PBEsol gives CoNi4Cu4In3 (P3m1) (at 3 GPa) a lattice constant a of 4.144 Å, a lattice constant c of 10.34 Å, a density of 9.638 g/cm³, a mean distance to the nearest neighbour of 2.469 Å and a mean distance from the Co site to its 14 nearest neighbours of 2.679 Å. HSE06@PBE gives cubic ordered Cs0.75Rb0.25Br (Im-3m) a computed smallest direct gap of 5.462 eV. PET-OMat-S (machine-learned potential) gives trigonal Mg2Hg3ZnS6 (P3m1) (remark: without LO-TO splitting) a top optical phonon of 353 cm-1. MS0 gives tetragonal CdInGaGeN4 (I-4) (uniaxial strain ∥ [100]: -1%) a volume of 13.2 Å³/atom. HSE06 predicts that rhombohedral SrSiF6 (R-3) (remark: doubtful: it relaxed to a cell whose proportions differ from the given one's by over 8%) has a computed smallest direct gap of 9.538 eV and a median energy of the optical transitions of 20.46 eV. PBEsol predicts that monoclinic Cu2HgPbS3Se (Cm) has a density of states within about 0.2 eV of the Fermi level of 0.285 states/eV per atom. WC predicts that tetragonal RbNaPo (P4/nmm) has a median energy of the optical transitions of 3.974 eV. LDA predicts that Zn2Ga3AlO8 (R-3m) (remark: doubtful: it includes the strain energy of another functional's geometry) has an energy of formation of -2.32 eV/atom.